{"formula": "Ag7Cu2", "sg": "P-3m1", "case": "Pb at the Ag position (Pb_Ag) (site 2 of 4), site fraction 1/28", "xc": "r²SCAN+SOC", "remark": "doubtful: it includes the strain energy of another functional's geometry", "substitution energy E_sub [eV]": 0.6}
{"formula": "Ag2Bi2O2SSe", "sg": "P4mm", "case": "Sn at the Bi position (Sn_Bi) (site 2 of 2), site fraction 1/8", "xc": "vdW-DF2", "computed largest energy gap near the Fermi level [eV]": 0.205, "computed HOMO-LUMO gap [eV]": 0.000}
{"formula": "wurtzite CuH(11-20) slab", "case": "t_film = 8.5 Å", "xc": "PBEsol", "slab thickness d between the centres of the outermost atoms [Å]": 7.421, "separation of the closest pair of atoms [Å]": 1.660}
{"formula": "layered perovskite O4RuSr2", "case": "Cl at the O position (Cl_O) (next to 1 Ru), site fraction 1/20", "xc": "r²SCAN+rVV10", "substitution energy E_sub [eV]": 1.2}
{"formula": "IrNb(1 0 0) slab", "sg": "Pmma", "case": "t_film = 20.5 Å", "xc": "PBEsol", "computed band gap [eV]": 0.0, "experiment": "bulk IrNb (phase not stated): band gap 0 eV (a metal, no gap)"}
{"formula": "PtZn3", "sg": "Pmmn", "xc": "MACE-MPA-0 (machine-learned potential)", "remark": "without LO-TO splitting", "highest-frequency Γ mode without LO–TO splitting [cm-1]": 202}
{"formula": "CaI4Tl2", "sg": "C2/m", "xc": "PBEsol", "effective mass of electrons [m0]": 0.47}
{"formula": "MoTa7", "sg": "R-3m", "case": "neutral Ta-site vacancy (V_Ta) (next to 3 Mo and 11 Ta), supercell size: 32 atoms, chemical potential limit: Mo-rich", "xc": "PET-MAD-S 1.6 (machine-learned potential)", "energy of formation [eV]": 3.9}
{"formula": "Al10CuPtW4", "sg": "I4/mmm", "xc": "HSE03", "average DOS within approximately ±0.4 eV of the Fermi level [states/eV per atom]": 0.252, "Voigt–Reuss–Hill shear modulus [GPa]": 101.4, "aggregate Young's modulus Y (VRH) [GPa]": 253.7, "elastic constant C11 [GPa]": 351.1, "elastic constant C12 [GPa]": 89.44, "elastic constant C13 [GPa]": 82.28}
{"formula": "A15 V3Pd", "sg": "Pm-3n", "case": "Ru substituting for V, 1 in 24", "xc": "PBEsol", "average DOS within approximately ±0.4 eV of the Fermi level [states/eV per atom]": 1.296}
{"formula": "Ir2Mn2Ni5", "sg": "C2/m", "xc": "r2SCAN", "average DOS within approximately ±0.4 eV of the Fermi level [states/eV per atom]": 1.064, "spin polarization ratio near the Fermi energy [%]": -8.58, "maximum local spin moment [Bohr magnetons]": 3.598}
{"formula": "cubic Laves phase Ir2Np", "case": "Sr at the Np position (Sr_Np), site fraction 1/8", "xc": "HSE06", "average DOS within approximately ±0.4 eV of the Fermi level [states/eV per atom]": 0.624, "spin polarization ratio near the Fermi energy [%]": 41.50, "total spin magnetic moment of the cell [Bohr magnetons]": 25.94, "maximum local spin moment [Bohr magnetons]": 3.659}